crystal  symmetry  case  method  WF [eV]
orthorhombic Zr4AlN2 (0 2 3)  #63  -  r²SCAN+rVV10  3.5
rhombohedral Hg2In2S (11-26)  #166  -  r²SCAN+rVV10  4.0
orthorhombic V5GeSi2 (1 1 5)  #69  -  DFT (r2SCAN)  4.1
A15 Nb3Os  Pm-3n  (111) surface  DFT (PBEsol)  3.9